Within BEEF-vdW, K₂CaHfS₄ (P2/m, no. 10) is found to have a ΔE_f of -1.74 eV/atom.